We ran MACE-MPA-0 (machine-learned potential) on alpha-GeTe (-0.8% biaxial strain parallel to (0001)) and found that its lowest ω$_{opt}$(Γ) (< 0 if imaginary) is 115.0 cm-1. We ran GGA-PBEsol on In$_{2}$ZnSe$_{4}$ in Aem2, no. 39 (remark: doubtful) and found that its hole conductivity effective mass (directional harmonic mean) is 0.227 mₑ. When CuLiFBr in P3m1, no. 156 is calculated with optB88-vdW (remark: doubtful: it relaxed to a cell whose proportions differ from the given one's by over 8%; without LO-TO splitting), the highest-frequency Γ mode without LO–TO splitting is 527 cm-1. When ordered Ag$_{3}$Zn$_{0.5}$Mg$_{0.5}$ in P4/mmm, no. 123 is calculated with PET-OMAD-S (machine-learned potential), the lowest ω$_{opt}$(Γ) (< 0 if imaginary) is 77.34 cm-1. We ran PBE+D3(BJ) on Sn$_{4}$TiS$_{10}$ in P-3m1, no. 164 and found that its formation energy is -0.68 eV atom⁻¹. When CrTiHfN3 in P3m1 is calculated with MACE-MPA-0 (machine-learned potential), the formation energy is -1.34 eV atom⁻¹. When Zn$_{3}$HgS$_{2}$Te$_{2}$ in P3m1, no. 156 (-1% biaxial strain parallel to (0001)) is calculated with GGA-PBEsol, the ε$_{⊥}$ (normal to the (0001) plane) is 0.642 %. We ran GGA-PBEsol on Li$_{2}$Mg in Fd-3m, no. 227 and found that its N(E) within ~0.2 eV of E$_{F}$ is 0.532 states/eV per atom. We ran GGA-PBEsol on TiGeO$_{4}$ in Cmmm, no. 65 (-0.5% biaxial strain parallel to (010)) and found that its lowest ω$_{opt}$(Γ) (< 0 if imaginary) is 132.9 cm-1. We ran GGA-PBEsol on 4H-SiC in P63mc (+2% biaxial strain in the (0001) plane) and found that its mean high-frequency relative permittivity is 7.325. When unstrained SiC (4H, P63mc) is measured, the electronic permittivity is 6.56 (in the basal plane). We ran LDA on SrHfCu10 in P6/mmm and found that its B$_{0}$ is 148 GPa. When ordered Zr$_{0.5}$Ti$_{0.5}$Se$_{2}$ in I-4m2, no. 119 (+4.5% equibiaxial strain in (001), other strain components zero) is calculated with LDA (remark: doubtful), the N(E) within ~0.2 eV of E$_{F}$ is 0.195 states/eV per atom. We ran GGA-PBEsol on CdSnGe$_{2}$Sb$_{4}$ in Cm, no. 8 (remark: doubtful) and found that its formation energy is 0.24 eV atom⁻¹. When ordered Ge$_{0.625}$Si$_{0.375}$ in P3m1, no. 156 (+2.4% biaxial strain parallel to (0001)) is calculated with r²SCAN, the unit cell dimension a is 4.030 Å, the c is 25.68 Å, the density is 4.113 g/cm^3, the mean distance to the closest neighbouring atom is 2.421 Å, the minimum distance from Si to its nearest neighbors is 2.357 Å and the maximum first-shell Si–neighbour separation r$_{max}$ is 2.449 Å. We ran PW91 on ordered Hf$_{0.5}$Zr$_{0.5}$O$_{2}$ in P-4m2, no. 115 and found that its atomic volume is 11.5 Å³ per atom. We ran GGA-PBEsol on Ti$_{2}$ZrN$_{3}$ in C2/m, no. 12 (+2.4% biaxial strain parallel to (010)) and found that its N(E) within ~0.4 eV of E$_{F}$ is 0.406 states/eV per atom, its E$_{strain}$ is 19.18 meV atom⁻¹ and its average in-plane stress (tensile positive) is 12.19 GPa.